formula; space group; case; theory; remark; result
ScRh4Al3; R-3m, No. 166; -; r²SCAN; -; V/N 14 Å^3/atom
CdAl2O4; Imma, No. 74; using the CdFe2O4 cell parameters; r²SCAN; -; "shear modulus (VRH average) 74.53 GPa; Young's modulus (Voigt–Reuss–Hill average) 187.5 GPa; Poisson's ratio ν_H in the Hill approximation 0.258; v_L (polycrystal) 6.963 km s⁻¹; polycrystalline transverse sound velocity 3.976 km s⁻¹"
C6H8N10O10; P-1, No. 2; at p = 3 GPa; HSE06+BSE; -; "binding energy E_b of the lowest-energy direct exciton 2.267 eV; photon energy of the first optically allowed exciton resonance 2.548 eV"
TiPtO4; P2/m, No. 10; -; DFT-LDA; doubtful: it includes the strain energy of another functional's geometry; heat of formation -2.1 eV atom⁻¹
C38H40Cl6N6O2S2; P-1; -; rVV10; -; harmonic average of the effective mass of holes over crystal directions 0.990 m0
InSbSSe2; P3m1, No. 156; -; HSE06+D3(BJ); -; "photon energy at which the absorption coefficient reaches 10 μm⁻¹ 1.929 eV; reflectance at 589 nm 45.67 %; RI at 589 nm 4.979; optical extinction coefficient at a wavelength of 589 nm 0.954; RI at 193 nm 1.044; optical extinction coefficient at a wavelength of 193 nm 1.924"
Mg2NiAg; Fm-3m, No. 225; -; SCAN; -; V/N 16 Å^3/atom
Cd2Hg4S3Se3; P3m1; +3.6% biaxial strain in the (0001) plane, other dimensions held; r²SCAN; -; "strain energy per atom 24.58 meV per atom; avg. in-plane stress (+ = tension) 3.760 GPa"
BaNiS2O8; R-3; -; GGA-PBEsol; -; "max. atomic spin moment m_s 1.623 μ_B; median ħω of optical transitions 10.54 eV"
Ge5SiC4; Imm2, No. 44; -; r²SCAN; -; "a-axis lattice constant 3.042 angstrom; unit cell dimension b 3.585 angstrom; unit-cell parameter c 25.42 angstrom; D_calc 5.263 g/cm^3; average nearest-neighbor distance 1.982 angstrom; shortest Ge–X distance (X in the first shell) 1.918 angstrom"
In7GaSe4S4; P3m1; -0.75% uniaxial strain along [0001]; HSE06+D3; -; theoretical lowest direct band-gap energy E_dir 1.412 eV
ZrRu5Si4; P4/mmm; -; DFT-LDA; -; V/N 13 Å^3/atom
NiGe; P63/mmc; -; r²SCAN; -; "D_calc 7.930 g/cm^3; average nearest-neighbor distance 2.414 angstrom; a-axis lattice constant 3.609 angstrom; unit-cell parameter c 4.875 angstrom; shortest interatomic distance involving Ni 2.414 angstrom"
Mo3Rh; Pm-3n, No. 223; -; HSEsol; -; theoretical E_g 0.0 eV
C4H10Se; P21, No. 4; at p = 4 GPa; HSE06+D3(BJ); -; theoretical E_g 4.4 eV
MnIr2; Cmcm, No. 63; -; r²SCAN; "not the ground state; doubtful"; mean density of states in a window of roughly ±0.2 eV centred on E_F 0.946 states/eV per atom